First-principles data

Crystal & Symmetry & Method & Remark & Result \\
\hline
Zn$_{2}$TiSnO$_{6}$ & R3, #146 & PBEsol & - & isotropic shear modulus μ (Hill approximation) 81.34 GPa; Hill-averaged Young's modulus 214.2 GPa; formation energy referenced to the R3c phases of ZnTiO$_{3}$ and ZnSnO$_{3}$ 12.77 meV atom⁻¹; ν$_{H}$ 0.317; polycrystalline longitudinal elastic wave velocity v$_{l}$ 7.053 km/s; transverse acoustic velocity v$_{T}$ in polycrystalline form 3.651 km/s \\
BaSrBiCl & Cm, #8 & PET-MAD-S 1.6 (machine-learned potential) & - & isotropic shear modulus μ (Hill approximation) 11.67 GPa; Hill-averaged Young's modulus 29.63 GPa; ν$_{H}$ 0.270; polycrystalline longitudinal elastic wave velocity v$_{l}$ 2.714 km/s; transverse acoustic velocity v$_{T}$ in polycrystalline form 1.524 km/s; θ$_{D}$ from elastic constants 149.2 K \\
Ga4Ta3NbO16 & C2 & MACE-MPA-0 (machine-learned potential) & - & isotropic shear modulus μ (Hill approximation) 76.69 GPa; Hill-averaged Young's modulus 201.8 GPa; highest Gamma-point phonon wavenumber of the calculated cell 791.6 cm^-1; formation energy referenced to the P2/c phases of GaTaO$_{4}$ and GaNbO$_{4}$ -0.631 meV atom⁻¹; ν$_{H}$ 0.316; polycrystalline longitudinal elastic wave velocity v$_{l}$ 6.224 km/s \\
Fe7Ni2 & P-3m1 & PET-OMat-S (machine-learned potential) & - & isotropic shear modulus μ (Hill approximation) 65.33 GPa; Hill-averaged Young's modulus 172.3 GPa; second-order elastic constant C$_{11}$ 279.3 GPa; second-order elastic constant C$_{12}$ 114.1 GPa; second-order elastic constant C$_{13}$ 85.55 GPa; second-order elastic constant C$_{33}$ 297.9 GPa \\
YLuCl2Br4 & C2 & PET-MAD-S 1.6+D3(BJ) (machine-learned potential) & - & isotropic shear modulus μ (Hill approximation) 6.15 GPa; Hill-averaged Young's modulus 15.52 GPa; highest Gamma-point phonon wavenumber of the calculated cell 258.6 cm^-1; formation energy referenced to the C2/m phases of YClBr$_{2}$ and LuClBr$_{2}$ -2.969 meV atom⁻¹; ν$_{H}$ 0.262 \\
Sr$_{2}$Mn$_{4}$SiGe$_{3}$ & Amm2, #38 & SevenNet-l3i5 (machine-learned potential) & doubtful: it relaxed to a cell whose proportions differ from the given one's by over 8% & isotropic shear modulus μ (Hill approximation) 35.11 GPa; Hill-averaged Young's modulus 86.97 GPa; highest Gamma-point phonon wavenumber of the calculated cell 309.8 cm^-1; formation energy referenced to the I4/mmm phases of SrMn$_{2}$Ge$_{2}$ and SrMn$_{2}$Si$_{2}$ -3.506 meV atom⁻¹; ν$_{H}$ 0.238; polycrystalline longitudinal elastic wave velocity v$_{l}$ 4.266 km/s \\
Mo$_{2}$V$_{3}$Co & R$\bar{3}$m, #166 & PET-OMat-S (machine-learned potential) & - & isotropic shear modulus μ (Hill approximation) 55.44 GPa; Hill-averaged Young's modulus 152.6 GPa; second-order elastic constant C$_{11}$ 284.6 GPa; second-order elastic constant C$_{12}$ 154.2 GPa; second-order elastic constant C$_{13}$ 164.7 GPa; second-order elastic constant C$_{33}$ 312.2 GPa \\
Zr2NiAsP & P63/mmc & PET-OMat-S (machine-learned potential) & - & isotropic shear modulus μ (Hill approximation) 73.83 GPa; Hill-averaged Young's modulus 189.5 GPa; second-order elastic constant C$_{11}$ 255.3 GPa; second-order elastic constant C$_{12}$ 112.1 GPa; second-order elastic constant C$_{13}$ 100.0 GPa; second-order elastic constant C$_{33}$ 193.5 GPa \\
Al3AsSb2 & I-4m2 & PET-OMAD-S (machine-learned potential) & - & isotropic shear modulus μ (Hill approximation) 30.09 GPa; Hill-averaged Young's modulus 76.22 GPa; second-order elastic constant C$_{11}$ 100.5 GPa; second-order elastic constant C$_{12}$ 22.59 GPa; second-order elastic constant C$_{13}$ 40.84 GPa; second-order elastic constant C$_{33}$ 80.52 GPa \\
Ca$_{2}$RuGa$_{3}$ & P6$_{3}$/mmc, #194 & PET-OMAD-S (machine-learned potential) & - & isotropic shear modulus μ (Hill approximation) 39.76 GPa; Hill-averaged Young's modulus 100.0 GPa; second-order elastic constant C$_{11}$ 104.2 GPa; second-order elastic constant C$_{12}$ 36.94 GPa; second-order elastic constant C$_{13}$ 52.42 GPa; second-order elastic constant C$_{33}$ 141.9 GPa \\
MgZn$_{3}$Se$_{2}$S$_{2}$ & Cmm2, #35 & PBEsol & - & isotropic shear modulus μ (Hill approximation) 26.18 GPa; Hill-averaged Young's modulus 69.39 GPa; ν$_{H}$ 0.325; polycrystalline longitudinal elastic wave velocity v$_{l}$ 4.878 km/s; transverse acoustic velocity v$_{T}$ in polycrystalline form 2.482 km/s; θ$_{D}$ from elastic constants 297.3 K \\
Mn2MoWPt2Ni2 & Fmmm & PET-OMat-S (machine-learned potential) & - & isotropic shear modulus μ (Hill approximation) 104.2 GPa; Hill-averaged Young's modulus 264.0 GPa; highest Gamma-point phonon wavenumber of the calculated cell 252.1 cm^-1; formation energy referenced to the Pmmm phases of MnMoPtNi and MnWPtNi -0.458 meV atom⁻¹; ν$_{H}$ 0.267; polycrystalline longitudinal elastic wave velocity v$_{l}$ 4.851 km/s \\